At the harmonic transition-state theory on r2SCAN+rVV10//rev-vdW-DF2 level, the reaction Al(CH3)2Cl* → Al(CH3)Cl* + CH3* on Al-terminated θ-CuAl2(001) precovered with 2.2 Me-amd per nm² (1.83 nm² cell, Me-amd: N,N'-dimethylacetamidinate) (remark: the same calculation in rev-vdW-DF2 missed its lab check on clean surfaces' barriers; the layer has a lower arrangement that the search missed; the barrier may be too high, as the path starts above the reactants' lowest state; counts from the reactant's rearranged layer; the top may be too high, as its layer is in a higher form than the reactant's; may be too fast, as any rise to the separated fragments isn't counted) shows a log₁₀ of the reaction probability per gas-surface collision at 300 °C, without blocking by the layer of -0.2.
At the PBEsol on HSE06 geometries level, the Y–Y complex (Y_Hf–Y_Hf) in hafnon (HfSiO4) (charge 0, spin 1, about C2h symmetry, nucleus: Si with 4 O at 1.59 to 1.68 Å, 1.68 Å from the atom with the most spin, mean of 2 alike) shows a site spin magnetisation (Voronoi-cell integration) of -0.008 electrons.
At the optB88-vdW//rev-vdW-DF2 level, Zr(cyclo[CCHCHCHCH])Cl3 adsorbed on Al-terminated D023-ZrAl3(110) (remark: the same calculation in rev-vdW-DF2 missed its lab check) shows a reaction energy to form it from solid zirconium and gaseous CH4, HCl and H2 of -1.48 eV.
At the PBEsol ΔSCF on r2SCAN+rVV10 geometries level, a C atom (bonded to 2 H, C and S) of intact adsorbed EtSH on bare zinc-blende ZnS(110) (coverage 0.82 per nm²) (remark: not checked against measurements) shows a C 1s binding energy shift referenced to C bonded to 2 H, C and S in gaseous ethanethiol of -0.51 eV.
At the TASK level, (Si2O)≡As in place of (Si2O)≡Si• near the HfO2/Si(001) interface (0.5 Å into the Si from interface 1, the upper (001) face of Si against HfO2) (remark: one site in one model; the same calculation in HSE06 missed its lab check) shows a (0/-2) charge transition level above the Si VBM of 0.61 eV.
According to r2SCAN+rVV10, Fe on Mo's site in 2H-MoSe2 (space group P63/mmc) has a shortest Fe–Se separation, defect charge +1 of 2.40 Å, a displacement of Fe from the lattice site in charge state +1 of 0.13 Å, a shortest Fe–Se separation, defect charge -1 of 2.39 Å and a displacement of Fe from the lattice site in charge state -1 of 0.14 Å.
According to HSE06+D3(BJ), a near-interface Mo vacancy in the amorphous SiO2/monolayer MoS2 stack (3.1 Å into the monolayer MoS2 from interface 1, at a site bonded to 6 S, Fermi level at the VBM of monolayer MoS2, against bcc Mo) (remark: one site in one model; a hybrid's energy for a metal is a doubtful reference; not checked against measurements) has a defect formation energy in charge state +1 of 7.77 eV.
According to r2SCAN+rVV10, an isolated Au adatom on Ag(110) (remark: this method missed its lab check on barriers) has a minimum activation energy for surface diffusion by hopping of 0.377 eV, an Ed (hopping, second easiest direction) of 1.132 eV and an adatom–surface atom exchange barrier, Eex of 0.276 eV.